Calculated properties

Calculations on Tl2Si2O5 [Fm-3m] with HSE yield an average volume per atom of 21.3 Å^3/atom.
With r²SCAN, we obtain for Sc2Th2O7 [Fd-3m] a mass per unit volume of 7.41 g/cm3, an energy relative to competing phases of 155 meV per atom and a cohesive energy of the solid of 7.51 eV/atom.
With HSE, we obtain for AgCu2Ga3O6 [C2/m] a total magnetic moment per atom of 0.00 μB per atom.
With r²SCAN, we obtain for RbHf3TiN5 [R-3m] a total magnetic moment per atom of 0.00 μB per atom.